[Boltzmann transport with scattering in proportion to the density of states (r2SCAN's bands fitted to HSE06's, with spin-orbit coupling)] calcium iridium phosphide (CaIr2P2) [P3221], temperature: 600, bands: hse06, doping: 19: Seebeck coefficient with 10¹⁹ electrons per cm³ at 600 K, with scattering in proportion to the density of states = -417 μV/K, Seebeck coefficient with 10¹⁹ holes per cm³ at 600 K, with scattering in proportion to the density of states = 419 μV/K